DFT results

- monoclinic Ti3Mo5 in #5: r2SCAN ⟨d⟩ from the Ti site to its 14 NNs 2.918 angstrom